DFT results

Task: estimate the r2SCAN+rVV10 result for a free-standing (011) film of 8 cation layers cut from polar orthorhombic (Pca21) HfO2 (polar axis c, with 2 H2O taken up on each face and 1 × (H⁺ taken off on the positive face and H⁺ added on the negative face) per 37 Å² cell) (remark: not checked against measurements).
Answer: σ_surf along the 5.22 Å cell vector (tension-positive convention) -0.83 N/m, surface stress perpendicular to the 5.22 Å cell edge (tensile positive) 1.63 N/m and absolute off-diagonal component of the surface stress tensor, with one axis along the 5.22 Å cell edge 0.13 N/m